Calculated properties

Crystal & System & Method & Remark & Result \\
\hline
gallium zinc oxide (amorphous, 1 Ga per 1 Zn) & Zn atom (bonded to 4 O; 3.43 Å from the defect) at interstitial H (charge -1; as H on metal; nearest metals Zn at 1.6 Å, Zn at 1.7 Å, Ga at 2.8 Å, Ga at 3.3 Å and Zn at 3.4 Å) & HSE06 on r²SCAN geometries & such values missed their lab check; a learned potential made the glass; usually not the lowest form at this charge; includes a lasting rearrangement of the glass; the sign means little, as η is near 1 & ⁶⁷Zn NMR quadrupolar coupling parameter C_Q -12.2 MHz \\
amorphous oxide with a metal composition of In:Ga:Zn = 2:1:3 & Zn atom (bonded to 4 O; 3.94 Å from the defect) at an O vacancy holding one H (charge -1; as H on metal; the missing O was bonded to 2 In and 2 Zn; nearest metals Zn at 1.7 Å, In at 1.8 Å, Zn at 2.0 Å, In at 2.4 Å and In at 3.5 Å) & HSE06 on r²SCAN geometries & such values missed their lab check; a learned potential made the glass; it may ionize in a larger cell; metals trap two of the electrons, and in HSE06 such forms are almost never as stable as charge +1 & ⁶⁷Zn NMR quadrupolar coupling parameter C_Q -20.5 MHz \\
indium zinc oxide (amorphous, 1 In per 5 Zn) & Zn atom (bonded to 4 O; 2.72 Å from the defect) at interstitial H (charge +1; as a hydroxyl; nearest metals Zn at 2.3 Å, Zn at 2.3 Å, Zn at 2.6 Å, Zn at 2.6 Å and Zn at 2.7 Å) & r2SCAN meta-GGA & such values missed their lab check; a learned potential made the glass & ⁶⁷Zn NMR quadrupolar coupling parameter C_Q 19.0 MHz; electric-field-gradient (EFG) asymmetry η 0.03 \\
indium zinc oxide (amorphous, 1 In per 3 Zn) & Zn atom (bonded to 4 O; 3.58 Å from the defect) at an O vacancy (charge +2; the missing O was bonded to 2 In and 2 Zn; nearest metals Zn at 2.1 Å, Zn at 2.5 Å, In at 2.5 Å, Zn at 2.9 Å and In at 2.9 Å) & HSE06 on r²SCAN geometries & such values missed their lab check; a learned potential made the glass; includes a lasting rearrangement of the glass & ⁶⁷Zn NMR quadrupolar coupling parameter C_Q 10.6 MHz \\